Computed values

Calculations on an atomically thin sheet of Ga6Te4SeS (Cm) (2 layers thick) with r²SCAN+D3(BJ) yield a calculated band gap of 1.7 eV.